DFT results

Q: What does rev-vdW-DF2 give for HCHO adsorbed on Mo(110) precovered with 8.9 Cl per nm² (1.12 nm² cell) (remark: the layer rearranges into a higher form than its reference, and a lower one may exist)?
A: The shortest C–Mo bond length between adsorbate and surface is 2.17 angstrom, the shortest O–Mo bond length between adsorbate and surface is 2.10 angstrom, the C–H bond distance in the adsorbate is 1.09 angstrom and the C–O bond distance in the adsorbate is 1.43 angstrom.